LDA on r2SCAN+rVV10 geometries predicts that Mg dopant on the Hf site at the 180° (010) domain wall in orthorhombic Pca2_1 HfO2 (with the tetragonal pattern kept and the polar layers in register, charge -2, defect at (0, 0, 0) of the non-polar parent's cell, one defect per 53 Å² of wall, wall moving with oxygen staying in its cation tetrahedron) (remark: not checked against measurements; uncorrected for its images' field, which can attract the wall) has an overall barrier to wall passage through the defect, lower-barrier direction of 0.450 eV and an overall energy barrier for the domain wall to pass the defect, harder direction of 0.473 eV. r2SCAN on r2SCAN+rVV10 geometries gives Gd in place of Hf at the 180° domain wall on (110) in polar orthorhombic (Pca21) Hf0.5Zr0.5O2 (with the tetragonal pattern reversed and the polar layers in register, cations ordered in planes that alternate along c, charge -1, defect at (0, 0, 0) of the non-polar parent's cell, one defect per 74 Å² of wall, wall moving with oxygen crossing the cation plane) (remark: not checked against measurements; depends on the cell's width; uncorrected for its images' field, which can attract the wall) an overall barrier to wall passage through the defect, lower-barrier direction of 0.345 eV and an overall energy barrier for the domain wall to pass the defect, harder direction of 0.396 eV.